| crystal | space group | case | theory | remark | result |
|---|---|---|---|---|---|
| GaAl7N8 | Cm | interstitial Ru, an ordered alloy | HSE06 | a lower state may be missing; less sure for a partly filled d or f shell; the host's gap may be too narrow; this method missed its lab check | (+3/+2) triple donor level above the valence band 0.53 eV; (+3/+2) triple donor level below the conduction band 4.70 eV; (+2/+1) double donor level above the valence band 3.31 eV; (+2/+1) double donor level below the conduction band 1.92 eV; (−1/−2) double acceptor level above the valence band 4.73 eV; (−1/−2) double acceptor level below the conduction band 0.50 eV |
| Mg atom dissolved interstitially in amorphous MgAl₂O₄ | - | energetically preferred site of each cell, arithmetic mean over cells | PBEsol on r2SCAN geometries | not checked against measurements; a learned potential made the glass; charge or spin leaves the guest in some cells; a charge between them is left out, as it didn't stay on the guest | (+2/0) transition level above the valence band 3.10 eV |
| 3C-silicon carbide | F4̄3m | missing Si atom (v_Si), μ_tot(q = 0) = 2 μB, μ_tot(q = -1) = 3 μB, q = 0 in a metastable atomic configuration | r2SCAN | may be a broken-symmetry spin state; this method missed its lab check | (0/−1) acceptor level above the valence band 0.92 eV; (0/−1) acceptor level below the conduction band 0.80 eV |
| Ru-for-W substitution in a freestanding 2H-phase WS₂ monolayer | - | - | rev-vdW-DF2 | such values missed their lab check | (0/−1) acceptor level above the valence band 1.88 eV; (0/−1) acceptor level below the conduction band -0.01 eV; (0/-1) charge transition level relative to the vacuum level -4.05 eV |
| 3R-molybdenum disulfide | R3m | Al interstitial (Alᵢ) | r2SCAN+rVV10 with HSE06 band edges | a charge may not be stable; a lower state may be missing; an unsure finite-size correction | (+3/+2) triple donor level above the valence band 0.19 eV; (+3/+2) triple donor level below the conduction band 1.24 eV |
| HfO2 | P42/nmc | Cr on Hf's site | G0W0 from r2SCAN + r2SCAN relaxation energies | less sure for a partly filled d or f shell; a charge may not be stable; the host's gap may be too narrow; not converged with the cell's size; not checked against measurements | (+2/+1) double donor level above the valence band 1.73 eV |
| α-alumina | - | Cu interstitial (Cuᵢ), energetically preferred configuration in each charge state | DD-r2SCAN | not checked against measurements | (+3/+2) triple donor level above the valence band 1.63 eV; shift per unit pressure of the (+3/+2) defect level measured from the valence band edge, E_T − E_V -13 meV/GPa; pressure derivative of the (+3/+2) level depth below the conduction-band minimum 63 meV/GPa |
| rhombohedral aluminum fluoride | - | La-for-Al substitution (La_Al) | HSE06 | less sure for a partly filled d or f shell; a charge may not be stable; the carriers may be the host's own; the host's gap may be too narrow | (+2/+1) double donor level above the valence band 0.46 eV; (+2/+1) double donor level below the conduction band 10.07 eV |
| 2H-tungsten diselenide | - | N-for-Se substitution (N_Se) | r2SCAN+rVV10 with HSE06 band edges | this method missed its lab check | (0/−1) acceptor level above the valence band 0.28 eV; (0/−1) acceptor level below the conduction band 1.22 eV |
| β-silicon nitride | - | Os-for-Si substitution (Os_Si), μ_tot(q = -1) = 1 μB, μ_tot(q = -2) = 0 μB, q = -1 in a metastable atomic configuration | r2SCAN | one charge is never the lowest (negative U); the spin is unsure; this method missed its lab check | (−1/−2) double acceptor level above the valence band 1.53 eV; (−1/−2) double acceptor level below the conduction band 3.46 eV |
| ZnInGaO₄ (indium gallium zinc oxide) | R3m | Ag interstitial (Agᵢ) | HSE06 | a lower state may be missing; less sure for a partly filled d or f shell; the host's gap may be too narrow; this method missed its lab check | (+2/+1) double donor level above the valence band 0.63 eV; (+2/+1) double donor level below the conduction band 2.41 eV |
| rhombohedral Sb2Te3 | R-3m | interstitial As | DD-RSH-CAM + a hydrogenic model with r2SCAN's band mass | an unsure finite-size correction; a lower state may be missing; spin-orbit coupling matters here, and is left out; this method missed its lab check | (0/−1) acceptor level above the valence band 0.00 eV; (0/−1) acceptor level below the conduction band 0.28 eV |
| h-BN | P63/mmc | interstitial Au | HSE06 | a lower state may be missing; spin-orbit coupling matters here, and is left out; less sure for a partly filled d or f shell; the host's gap may be too narrow; this method missed its lab check | (+1/0) donor level above the valence band 3.40 eV; (+1/0) donor level below the conduction band 2.12 eV; (0/−1) acceptor level above the valence band 3.64 eV; (0/−1) acceptor level below the conduction band 1.87 eV |
| Ag-for-Te substitution in a freestanding 2H-phase MoTe₂ monolayer | - | - | dielectric-dependent range-separated hybrid r2SCAN | such values missed their lab check | (+1/0) donor level above the valence band 0.63 eV; (+1/0) donor level below the conduction band 1.27 eV; (+1/0) charge transition level relative to the vacuum level -4.77 eV; (0/−1) acceptor level above the valence band 1.26 eV; (0/−1) acceptor level below the conduction band 0.64 eV; (0/-1) charge transition level relative to the vacuum level -4.14 eV |
| sinoite (disilicon dinitride oxide) | - | Au interstitial (Auᵢ) | r2SCAN with HSE06 band edges | a lower state may be missing; spin-orbit coupling matters here, and is left out; less sure for a partly filled d or f shell; the carriers may be the host's own; the host's gap may be too narrow | (+1/0) donor level above the valence band 3.60 eV; (+1/0) donor level below the conduction band 3.02 eV; (0/−1) acceptor level above the valence band 3.99 eV; (0/−1) acceptor level below the conduction band 2.63 eV |
| interstitial O in amorphous In-Zn-O with an In/Zn atomic ratio of 1/5 | - | at a site where it rests at charge 0 as a peroxide ion, with O bonded to In at 2.13 Å, In at 2.44 Å, and O bonded to Zn at 1.97 Å, Zn at 2.07 Å, In at 2.22 Å | r2SCAN | a learned potential made the glass; not checked against measurements, and a related check on crystals missed; one site in one model | (0/−2) transition level above the valence band 0.24 eV |